Computed values

Formula & Symmetry & Theory & Result \\
\hline
InTaSe$_{2}$ & P-6m2 & DFT-r2SCAN & surface energy γ of the lowest-energy face in its most stable termination 0.18 J/m²; work function Φ for the most stable facet and termination 5.42 eV \\
Hf2Zr2Co2In5 & P2/m & DFT-r2SCAN & surface energy γ of the lowest-energy face in its most stable termination 0.93 J/m²; work function Φ for the most stable facet and termination 4.09 eV \\
Sc2Zr & C2/m & DFT-r2SCAN & surface energy γ of the lowest-energy face in its most stable termination 1.22 J/m² \\
Sc3Ir & Pnma & DFT-r2SCAN & surface energy γ of the lowest-energy face in its most stable termination 1.31 J/m² \\
LaSnBi & Cmcm & DFT-r2SCAN & surface energy γ of the lowest-energy face in its most stable termination 0.64 J/m² \\
Ta$_{4}$Nb$_{5}$ & I4/mmm & DFT-r2SCAN & surface energy γ of the lowest-energy face in its most stable termination 2.17 J/m²; work function Φ for the most stable facet and termination 4.58 eV \\
tetragonal Ti4AlBi2 & I4/mcm & DFT-PBEsol & surface energy γ of the lowest-energy face in its most stable termination 0.55 J/m²; work function Φ for the most stable facet and termination 4.59 eV \\
monoclinic TaS$_{3}$ & - & r²SCAN+rVV10 & surface energy γ of the lowest-energy face in its most stable termination 0.20 J/m²; work function Φ for the most stable facet and termination 4.87 eV \\
Hf$_{2}$AuAl$_{3}$ & R-3m & DFT-r2SCAN & surface energy γ of the lowest-energy face in its most stable termination 1.43 J/m² \\
Y$_{3}$ZnC$_{3}$ & Pmma & r²SCAN+rVV10 & surface energy γ of the lowest-energy face in its most stable termination 1.10 J/m²; work function Φ for the most stable facet and termination 3.41 eV \\
Nb$_{2}$Pd & Fmmm & r²SCAN+rVV10 & surface energy γ of the lowest-energy face in its most stable termination 1.95 J/m²; work function Φ for the most stable facet and termination 4.27 eV \\
Sc$_{2}$CuSb$_{4}$ & P-4m2 & r²SCAN+rVV10 & surface energy γ of the lowest-energy face in its most stable termination 0.64 J/m²; work function Φ for the most stable facet and termination 4.99 eV \\
TiSnSb & Fddd & r²SCAN+rVV10 & surface energy γ of the lowest-energy face in its most stable termination 0.99 J/m²; work function Φ for the most stable facet and termination 4.41 eV \\
B1 ZrN & - & DFT-r2SCAN & surface energy γ of the lowest-energy face in its most stable termination 1.55 J/m²; work function Φ for the most stable facet and termination 2.09 eV \\
Zr5Si3N & P63/mcm & DFT-r2SCAN & surface energy γ of the lowest-energy face in its most stable termination 1.84 J/m²; work function Φ for the most stable facet and termination 3.55 eV \\
Zr$_{8}$O$_{3}$N$_{2}$ & C2/m & DFT-r2SCAN & surface energy γ of the lowest-energy face in its most stable termination 1.44 J/m²; work function Φ for the most stable facet and termination 4.18 eV \\